Computed values

At the PBEsol ΔSCF on r2SCAN+rVV10 geometries level, a C atom (in C6H15InN; bonded to 3 H and In) of the adsorbed product of the step O-H* + InMe2(dmp) → O-InMe(dmp)* + CH4 (dmp = 3-dimethylaminopropyl) on hydroxylated wurtzite ZnO(0001) (5.6 bridging OH/nm²) (θ = 0.92 nm⁻²) (remark: its lab check passed, but had no case like this; the slab has an unscreened polarization field; the slab's own field lowers the top's lines by roughly 0.2 eV against the substrate's; the product may have lower forms) shows a C 1s core ionization energy (relative to the vacuum level of the surface with no adsorbate, calibrated using one experimental peak) of 287.27 eV. At the HSE06 ΔSCF on r2SCAN+rVV10 geometries level, a surface C atom (bonded to 3 H, and to C of the adsorbate; 1.6 Å above the adsorbate-free surface's top heavy atom) beside reacted AlMe3 (split into C2H6Al (on O) and C2H6 (with CH3 from the slab, with no bond to the surface)) on α-cristobalite SiO$_2$(101) surface with 4.9 OCH$_3$ groups per nm² (θ = 0.61 nm⁻²) (remark: its lab check passed, but had no case like this; other products may be lower) shows a C 1s core ionization energy (relative to the vacuum level of the surface with no adsorbate, calibrated using one experimental peak) of 289.44 eV. At the RPBE ΔSCF on r2SCAN+rVV10 geometries level, a C atom (bonded to H, O and 2 C; C-O 1.44 Å, C-C 1.51 Å; one of 3 alike) of intact adsorbed Ti(OiPr)4 on Cu(111) (clean surface) (θ = 0.67 nm⁻²) (remark: its lab check passed, but had no case like this) shows an E$_B$(C 1s) (E$_F$ = 0, calibrated to one experimental line) of 286.39 eV. At the r2SCAN ΔSCF on r2SCAN+rVV10 geometries level, a C atom (in C5H7O2; bonded to O and 2 C; one of 2 alike) of reacted acetylacetone (enol) (split into C5H7O2 (on Sn) and H (on O)) on bare SnO$_2$ rutile (110) surface (θ = 0.78 nm⁻²) (remark: its lab check passed, but had no case like this; other products may be lower; less sure, as electrons probably drifted into a level that the hole pulls down) shows a C 1s core ionization energy (relative to the vacuum level of the surface with no adsorbate, calibrated using one experimental peak) of 292.91 eV. At the PBEsol ΔSCF on r2SCAN+rVV10 geometries level, a C atom (in C4H12N2Si; bonded to 3 H and N; one of 4 alike) of reacted SiH2(NMe2)2 (split into C4H12N2Si (on Ir) and 2 × H (on Ir)) on Ir(111) (clean surface) (θ = 0.98 nm⁻²) (remark: its lab check passed, but had no case like this; other products may be lower; the hole is probably overscreened in this small cell; a charge-transfer final state, so the main line may lie higher) shows an E$_B$(C 1s) (E$_F$ = 0, calibrated to one experimental line) of 285.64 eV. At the PBEsol ΔSCF on r2SCAN+rVV10 geometries level, a C atom (in C5O5W; bonded to O and W, and to 3 Ta of the surface; one of 3 alike) of reacted W(CO)6 (split into C5O5W (on Ta) and CO (on Ta)) on Ta(110) (clean surface) (θ = 0.81 nm⁻²) (remark: its lab check passed, but had no case like this; other products may be lower) shows an E$_B$(C 1s) (E$_F$ = 0, calibrated to one experimental line) of 284.70 eV. According to RPBE ΔSCF on r2SCAN+rVV10 geometries, a C atom (in C4H10NSi; bonded to 3 H and C; one of 2 alike) of reacted SiH3(NEt2) (split into C4H10NSi (on Rh) and 3 × H (on Rh)) on Rh(111) (clean surface) (θ = 1.01 nm⁻²) (remark: its lab check passed, but had no case like this; other products may be lower; the hole is probably overscreened in this small cell; a charge-transfer final state, so the main line may lie higher) has an E$_B$(C 1s) (E$_F$ = 0, calibrated to one experimental line) of 284.68 eV. At the r2SCAN ΔSCF on r2SCAN+rVV10 geometries level, a C atom (in C12H10Co2O6; bonded to O, C and 2 Co) of reacted dicobalt hexacarbonyl tert-butylacetylene (rearranged) on ZrO$_2$($\bar{1}$11) (monoclinic, clean surface) (θ = 0.75 nm⁻²) (remark: its lab check passed, but had no case like this; other products may be lower; less sure, as electrons probably drifted into a level that the hole pulls down) shows a C 1s core ionization energy (relative to the vacuum level of the surface with no adsorbate, calibrated using one experimental peak) of 291.67 eV. At the RPBE ΔSCF on r2SCAN+rVV10 geometries level, a C atom (in C6H14NSi; bonded to H, N and 2 C; one of 2 alike) of reacted SiH3(NiPr2) (split into C6H14NSi (on Pd) and 3 × H (on Pd)) on Pd(111) (clean surface) (θ = 0.95 nm⁻²) (remark: its lab check passed, but had no case like this; other products may be lower; the hole is probably overscreened in this small cell; a charge-transfer final state, so the main line may lie higher) shows an E$_B$(C 1s) (E$_F$ = 0, calibrated to one experimental line) of 285.85 eV. According to HSE06 ΔSCF on r2SCAN+rVV10 geometries, a C atom (bonded to 3 C) of intact adsorbed Pt(MeCp)Me3 on clean GaAs(110) slab (θ = 0.74 nm⁻²) (remark: its lab check passed, but had no case like this; partly dissociated, with a bond stretched by over 18%) has a C 1s core ionization energy (relative to the vacuum level of the surface with no adsorbate, calibrated using one experimental peak) of 289.34 eV. According to HSE06 ΔSCF on r2SCAN+rVV10 geometries, a C atom (bonded to H and 2 C; one of 5 alike) of intact adsorbed aniline on hydroxylated α-Al2O3(0001), with 5.1 terminal OH and 5.1 bridging OH per nm² (coverage 0.73 per nm²) (remark: at best metastable, as a reacted form is lower; a bond of the surface opens) has a C 1s core ionization energy (relative to the vacuum level of the surface with no adsorbate, calibrated using one experimental peak) of 291.33 eV. According to PBEsol ΔSCF on r2SCAN+rVV10 geometries, a C atom (bonded to H and 2 C; one of 3 alike) of intact adsorbed aniline on La$_2$O$_3$(0001) (hexagonal phase, clean surface) (θ = 0.83 nm⁻²) (remark: its lab check passed, but had no case like this; a little less sure, as it converged slowly) has a C 1s core ionization energy (relative to the vacuum level of the surface with no adsorbate, calibrated using one experimental peak) of 289.49 eV. At the r2SCAN ΔSCF on r2SCAN+rVV10 geometries level, a C atom (bonded to H, 2 C and Ru; one of 2 alike) of intact adsorbed tricarbonyl(1,3-cyclohexadiene)ruthenium on W(110) (clean surface) (θ = 0.88 nm⁻²) (remark: its lab check passed, but had no case like this; partly dissociated, with a bond stretched by over 18%) shows an E$_B$(C 1s) (E$_F$ = 0, calibrated to one experimental line) of 284.17 eV. At the HSE06 ΔSCF on r2SCAN+rVV10 geometries level, a C atom (in a molecule with no bond to the surface; bonded to 2 H and 2 C; one of 2 alike) of intact adsorbed Ru(EtCp)2 on a-HfO$_2$ with OH coverage of 6.7 nm⁻² (θ = 0.84 nm⁻²) (remark: its lab check passed, but had no case like this; one small patch, and a learned potential made the glass) shows a C 1s core ionization energy (relative to the vacuum level of the surface with no adsorbate, calibrated using one experimental peak) of 289.72 eV. At the r2SCAN ΔSCF on r2SCAN+rVV10 geometries level, a C atom (bonded to 3 H and N; one of 3 alike) of intact adsorbed NMe3 on clean Ge(100)-p(2×2) with buckled dimers (θ = 0.78 nm⁻²) shows a C 1s core ionization energy (relative to the vacuum level of the surface with no adsorbate, calibrated using one experimental peak) of 290.96 eV. At the RPBE ΔSCF on r2SCAN+rVV10 geometries level, a C atom (in C2H6Al; bonded to 3 H and Al, and to Ti of the surface) of reacted AlHMe2 (split into C2H6Al (on Si and Ti) and H (on Si and Ti)) on clean C54-TiSi$_2$(001) (θ = 0.64 nm⁻²) (remark: its lab check passed, but had no case like this; the thin slab distorts; the surface is metastable, as it has a lower form; other products may be lower) shows an E$_B$(C 1s) (E$_F$ = 0, calibrated to one experimental line) of 284.29 eV. According to r2SCAN ΔSCF on r2SCAN+rVV10 geometries, a C atom (in C5MoO5; bonded to O and Mo, and to Pt of the surface; one of 3 alike) of reacted Mo(CO)6 (split into C5MoO5 (on Pt) and CO (on Pt)) on Pt(111) (clean surface) (θ = 0.94 nm⁻²) (remark: its lab check passed, but had no case like this; other products may be lower) has an E$_B$(C 1s) (E$_F$ = 0, calibrated to one experimental line) of 285.31 eV. According to HSE06 ΔSCF on r2SCAN+rVV10 geometries, a C atom (bonded to 3 H and Si; C-Si 1.88 Å) of intact adsorbed SiMe2(NMe2)2 on pristine bixbyite-type In$_2$O$_3$(111) (θ = 0.56 nm⁻²) (remark: its lab check passed, but had no case like this) has a C 1s core ionization energy (relative to the vacuum level of the surface with no adsorbate, calibrated using one experimental peak) of 290.20 eV. At the RPBE ΔSCF on r2SCAN+rVV10 geometries level, a C atom (in C4H10Al; bonded to 3 H and C; one of 2 alike) of the adsorbed product of the step AlEt3 → AlEt2* + Et* on clean TiN(100) slab (θ = 0.86 nm⁻²) (remark: its lab check passed, but had no case like this; the product may have lower forms; the hole is probably overscreened in this small cell) shows an E$_B$(C 1s) (E$_F$ = 0, calibrated to one experimental line) of 285.42 eV. According to PBEsol ΔSCF on r2SCAN+rVV10 geometries, a C atom (bonded to 2 H, O and C; one of 4 alike) of intact adsorbed Si(OEt)4 on clean cubic TaN(100) in a distorted geometry (θ = 0.65 nm⁻²) (remark: its lab check passed, but had no case like this; the thin slab distorts; the surface is metastable, as it has a lower form; the slab is probably too thin, so it may be 0.4 eV off; the hole is probably overscreened in this small cell) has an E$_B$(C 1s) (E$_F$ = 0, calibrated to one experimental line) of 287.24 eV. At the r2SCAN ΔSCF on r2SCAN+rVV10 geometries level, a C atom (in C6H18HfN3; bonded to 3 H and N; one of 6 alike) of the adsorbed product of the step Hf(NMe2)4 → Hf(NMe2)3* + NMe2* on clean InAs(110) slab (θ = 0.64 nm⁻²) (remark: its lab check passed, but had no case like this; the product may have lower forms) shows a C 1s core ionization energy (relative to the vacuum level of the surface with no adsorbate, calibrated using one experimental peak) of 290.38 eV. At the PBEsol ΔSCF on r2SCAN+rVV10 geometries level, a C atom (in C2H5; bonded to 3 H and C; one of 3 alike) of reacted AlEt3 (split into Al (on N) and 3 × C2H5 (on Si)) on beta-Si$_3$N$_4$ (0001) (clean surface) (θ = 0.67 nm⁻²) (remark: its lab check passed, but had no case like this; the surface is metastable, as it has a lower form; other products may be lower) shows a C 1s core ionization energy (relative to the vacuum level of the surface with no adsorbate, calibrated using one experimental peak) of 289.79 eV. At the r2SCAN ΔSCF on r2SCAN+rVV10 geometries level, a C atom (bonded to 3 H and C; one of 4 alike) of intact adsorbed Si(OEt)4 on Al(111) (clean surface) (θ = 0.91 nm⁻²) (remark: its lab check passed, but had no case like this; the hole is probably overscreened in this small cell; a charge-transfer final state, so the main line may lie higher) shows an E$_B$(C 1s) (E$_F$ = 0, calibrated to one experimental line) of 286.47 eV. At the PBEsol ΔSCF on r2SCAN+rVV10 geometries level, a C atom (bonded to 3 H and Si; C-Si 1.87 Å) of intact adsorbed SiMe3(NMe2) on bare Si(111), with adatoms and rest atoms (2×2) (θ = 0.65 nm⁻²) (remark: its lab check passed, but had no case like this; the real surface's full reconstruction is left out) shows a C 1s core ionization energy (relative to the vacuum level of the surface with no adsorbate, calibrated using one experimental peak) of 290.56 eV.